Simulation summary

Compound; Symmetry; Functional; Result
W2TaSi6; Fmmm; PET-OMAD-S (machine-learned potential); "Voigt–Reuss–Hill shear modulus 151.8 GPa; Hill Young's modulus E_H 363.9 GPa; Poisson's ratio (Voigt–Reuss–Hill average) 0.198; aggregate compressional wave velocity V_P 6.464 km/s; v_t (polycrystal) 3.965 km/s; Debye temperature from elastic constants 544.5 K"
Ti3MoAl4; C2/m; PET-OMAD-S (machine-learned potential); "Voigt–Reuss–Hill shear modulus 60.75 GPa; Hill Young's modulus E_H 157.3 GPa; Poisson's ratio (Voigt–Reuss–Hill average) 0.294; aggregate compressional wave velocity V_P 6.673 km/s; v_t (polycrystal) 3.602 km/s; Debye temperature from elastic constants 481.1 K"
LaPt4Pd; F-43m; PET-MAD-S 1.6 (machine-learned potential); "Voigt–Reuss–Hill shear modulus 47.89 GPa; Hill Young's modulus E_H 131.1 GPa; stiffness matrix element C11 216.7 GPa; stiffness matrix element C12 140.8 GPa; stiffness matrix element C44 55.97 GPa; Poisson's ratio (Voigt–Reuss–Hill average) 0.368"
MgHg2Se2Te; Imm2; PET-OMat-S (machine-learned potential); "Voigt–Reuss–Hill shear modulus 13.07 GPa; Hill Young's modulus E_H 35.19 GPa; Poisson's ratio (Voigt–Reuss–Hill average) 0.346; aggregate compressional wave velocity V_P 2.985 km/s; v_t (polycrystal) 1.450 km/s; Debye temperature from elastic constants 153.4 K"